Computed values

## cubic Mg2Si (space group Fm-3m), Nb on the Mg site, Nb doping level: 6.25%
PBEsol results
remark: doubtful
total spin moment m_s of the cell: 0.498 μB
maximum site-projected spin moment: 0.124 μB